Calculated properties

DFT-r2SCAN run on Au4 Mn1(121) slab (I4/m), top layer Au4 Mn1, then Au4 Mn1 finished: work function = 4.9 eV
DFT-r2SCAN run on Mn1 Pt4 Zn3(001) slab (I4/mmm), top layer a half-occupied layer of Zn, then 2 Pt finished: tensile surface stress averaged over directions = 0.8 N/m
DFT-HSE06 run on F1 Ga1 O4 S1(011) slab (P-1), top layer O, then S, from the bulk band edges finished: electron affinity = 4.8 eV
r2SCAN+rVV10 with HSE06 band edges run on As3 Ge2 Si1 (C2/m) finished: p type limit above valence band = -0.44 eV, n type limit below conduction band = -0.02 eV
DFT-HSE06 run on monoclinic ZrO2 (P21/c), Al on Zr's site next to interstitial F (remark: Al_Zr–F_i(0) can rearrange into a lower defect; Al_Zr–F_i can rearrange into a lower defect) finished: net spin moment (charge 0) = 0 μB
r2SCAN with HSE06 band edges run on Be1 Cu2 Se4 Si1 (I-42m), N replacing Se, at the defect's most favorable μ limit finished: formation energy with Fermi level in mid gap = 1.80 eV
DFT-r2SCAN run on Ba5Ag2 (C2/c), (100) surface, ending in half a plane of Ba over Ba and Ag finished: tensile surface stress averaged over directions = 0.1 N/m
DFT-r2SCAN run on ThCoGa (P-62m), (11-21) surface, ending in Ga over Co finished: work function = 3.8 eV
r2SCAN+U run on Sr2V0.75Ru0.25O4 (I4/mmm), random mixed crystal (remark: One of its two starts of the spins gave no result, and may have been far lower, so its energies are only upper limits) finished: mixing energy = -3.7 meV/atom, interaction parameter = -0.140 eV per shared site, net spin moment = 0.00 μB/atom, density = 5.35 g/cm³, volume above Vegard's law = -0.2 %
r2SCAN with HSE06 band edges run on I6 Li2 O18 Pt1 (P3), F replacing O, 3d site at (0.22, 0.12, 0.22), in equilibrium with the decomposition phases (remark: further charges may be stable) finished: formation energy with Fermi level at valence band top (charge +1) = -0.96 eV
DFT-r2SCAN run on P1 Ru1 Ti1(0001) slab (P-62m), top layer Ru3P2, then Ti3P finished: work function = 4.9 eV
DFT-r2SCAN run on YMoC2 (Pnma), neutral Mo vacancy, Mo-rich finished: formation energy = 2.6 eV
r2SCAN with HSE06 band edges run on Mg3Al14O24 (Cm), Pr on Mg's site, site 2a at 0 0 0, in the growth that favours it most (remark: further charges may be stable) finished: formation energy with Fermi level in mid gap = 1.23 eV
DFT-r2SCAN run on Sr5Nb4O15 (P-3c1), (01-11) surface, ending in SrO2 (out of SrO3) over SrO, O (out of SrO3) and O, from the bulk band edges finished: electron affinity = 1.9 eV
DFT-r2SCAN run on Li1 O3 Ta1(010) slab (Pnma), top layer a half-occupied layer of Li, then O finished: tensile surface stress averaged over directions = 1.2 N/m
r2SCAN with HSE06 band edges run on orthorhombic Sr2ScGaO5, Eu replacing Sr finished: zero phonon line (hole capture at charge 0) = 2.54 eV, relaxation energy (hole capture at charge 0) = 0.84 eV, mean phonon energy (hole capture at charge 0) = 48 meV, lower bound on the Huang Rhys factor (hole capture at charge 0) = 17.4, classical barrier to nonradiative capture (hole capture at charge 0) = 0.86 eV, emission peak if radiative (hole capture at charge 0) = 1.70 eV